Compound & Case & Theory & Remark & Result \\
\hline
amorphous Al$_{2}$O$_{3}$ with 7.2 OH/nm² & reaction O-H* + Ru(EtCp)(NC4H4) → O-Ru(EtCp)* + pyrrole (Ru(EtCp)(NC4H4) = (ethylcyclopentadienyl)(pyrrolyl)ruthenium), surface cell area 1.11 nm², p = 10 Pa & transition-state theory on rev-vdW-DF2//r2SCAN+rVV10 & this method missed its lab check on sticking probabilities; a lower path may exist; one patch of a glass that a learned potential made; the slab has a lower form & log10 of the site-normalised net rate (s⁻¹) at 150 °C, parallel reactions not considered -7.4; log10 of the site-normalised net rate (s⁻¹) at 250 °C, parallel reactions not considered -3.4; log10 of the site-normalised net rate (s⁻¹) at 350 °C, parallel reactions not considered -1.7; log10 of the site-normalised net rate (s⁻¹) at 450 °C, parallel reactions not considered -1.6 \\
hydroxylated monoclinic ZrO$_{2}$(-111) with 4.5 bridging OH nm⁻² & reaction O-H* + Zr(NMe2)4 → O-Zr(NMe2)3* + HNMe2 (Zr(NMe2)4 = tetrakis(dimethylamido)zirconium), surface cell area 1.33 nm², p = 10 Pa & transition-state theory on optB88-vdW//r2SCAN+rVV10 & r2SCAN+rVV10 missed its lab check on sticking probabilities; a lower path may exist; includes a rearrangement of the surface & log10 of the site-normalised net rate (s⁻¹) at 150 °C, parallel reactions not considered 4.2; log10 of the site-normalised net rate (s⁻¹) at 250 °C, parallel reactions not considered 4.1; log10 of the site-normalised net rate (s⁻¹) at 350 °C, parallel reactions not considered 4.1; log10 of the site-normalised net rate (s⁻¹) at 450 °C, parallel reactions not considered 4.1 \\
bare Mo(110) & reaction Ru(EtCp)2 → C14H17Ru* + H* (by C-H scission; Ru(EtCp)2 = bis(ethylcyclopentadienyl)ruthenium) at a full inhibitor layer of ethanol (bound by EtOH → C2H5O* + ½ H2; 5.9 per nm²), 1.54 nm² cell, gas at 10 Pa & transition-state theory on rev-vdW-DF2//r2SCAN+rVV10 & not checked against measurements; an unconfirmed saddle; assumes that the H is carried off; with estimated vibrations & log10 of the site-normalised net rate (s⁻¹) at 150 °C, parallel reactions not considered -8.6; log10 of the site-normalised net rate (s⁻¹) at 250 °C, parallel reactions not considered -7.3; log10 of the site-normalised net rate (s⁻¹) at 350 °C, parallel reactions not considered -6.3 \\
amorphous SiO$_{2}$ with 4.1 OH/nm² & reaction O-[C5H13O2Si]* + Ru(EtCp)(dmpd) → O-Ru(EtCp)* + [C5H13O2Si]dmpd (Ru(EtCp)(dmpd) = (2,4-dimethylpentadienyl)(ethylcyclopentadienyl)ruthenium) at a full inhibitor layer of trimethoxy(propyl)silane (bound by Si(nPr)(OMe)3 + H* → SiC5H13O2* + CH4O; 2.8 per nm²), less one molecule per cell,, surface cell area 1.45 nm², p = 10 Pa & transition-state theory on r2SCAN+rVV10 & not checked against measurements; a higher saddle may lie on the way; from a constrained structure, not a true saddle; one patch of a glass that a learned potential made; the separated products may be too high; the slab has a lower form; with estimated vibrations & log10 of the site-normalised net rate (s⁻¹) at 150 °C, parallel reactions not considered -29.6; log10 of the site-normalised net rate (s⁻¹) at 250 °C, parallel reactions not considered -23.3; log10 of the site-normalised net rate (s⁻¹) at 350 °C, parallel reactions not considered -19.5 \\
bare Cu(111) & reaction Ru(EtCp)2 → C14H17Ru* + H* (by C-H scission; Ru(EtCp)2 = bis(ethylcyclopentadienyl)ruthenium) at a full inhibitor layer of trichloro(propyl)silane (bound by Si(nPr)Cl3 → SiC3H7Cl2* + Cl*; 2.0 per nm²), less one molecule per cell,, 1.48 nm² cell, gas at 10 Pa & transition-state theory on r2SCAN+rVV10 & not checked against measurements; an unconfirmed saddle; assumes that the H is carried off; the inhibitors move aside, over an unknown barrier; with estimated vibrations & log10 of the site-normalised net rate (s⁻¹) at 150 °C, parallel reactions not considered 0.6; log10 of the site-normalised net rate (s⁻¹) at 250 °C, parallel reactions not considered 0.5; log10 of the site-normalised net rate (s⁻¹) at 350 °C, parallel reactions not considered 0.4 \\
amorphous TiO$_{2}$ with 4.1 OH/nm² & reaction MoCl5 → MoCl4* + Cl* at a full inhibitor layer of (dimethylamino)trimethylsilane (bound by SiMe3(NMe2) + H* → SiC3H9* + C2H7N; 3.4 per nm²), less one molecule per cell,, surface cell area 1.46 nm², p = 10 Pa & transition-state theory on HSE06-D3(BJ)//r2SCAN+rVV10 & not checked against measurements; a product has no bond to the surface, and might desorb; from a constrained structure, not a true saddle; one patch of a glass that a learned potential made; the product can fall back, so it assumes a further step that takes 1 s; with estimated vibrations & log10 of the site-normalised net rate (s⁻¹) at 250 °C, parallel reactions not considered -0.2; log10 of the site-normalised net rate (s⁻¹) at 400 °C, parallel reactions not considered -3.3; log10 of the site-normalised net rate (s⁻¹) at 550 °C, parallel reactions not considered -5.3 \\
bare noncrystalline HfO$_{2}$ & reaction [C6H5N]H* + MoCl5 → [C6H5N]MoCl4* + HCl at a full inhibitor layer of aniline (bound by aniline → C6H6N* + H*; 1.7 per nm²), less one molecule per cell,, surface cell area 1.19 nm², p = 10 Pa & transition-state theory on optB88-vdW//r2SCAN+rVV10 & not checked against measurements; an upper limit; one patch of a glass that a learned potential made; other bonds change too; the reference layer relaxed to a lower form; with estimated vibrations & log10 of the site-normalised net rate (s⁻¹) at 250 °C, parallel reactions not considered 4.1; log10 of the site-normalised net rate (s⁻¹) at 400 °C, parallel reactions not considered 4.1; log10 of the site-normalised net rate (s⁻¹) at 550 °C, parallel reactions not considered 4.0 \\
amorphous Si3N4 with 4.3 NH2 and 4.3 NH per nm² & reaction N-H* + BuCCH → N-(BuCCH·H)* (BuCCH = 1-hexyne), 1.16 nm² cell, gas at 10 Pa & transition-state theory on rev-vdW-DF2//r2SCAN+rVV10 & this method missed its lab check on sticking probabilities; its edge-sharing tetrahedra may be unusually reactive; one patch of a glass that a learned potential made; the slab has a lower form; with estimated vibrations & log10 of the site-normalised net rate (s⁻¹) at 150 °C, parallel reactions not considered -13.7; log10 of the site-normalised net rate (s⁻¹) at 250 °C, parallel reactions not considered -11.4; log10 of the site-normalised net rate (s⁻¹) at 350 °C, parallel reactions not considered -9.8; log10 of the site-normalised net rate (s⁻¹) at 450 °C, parallel reactions not considered -8.6 \\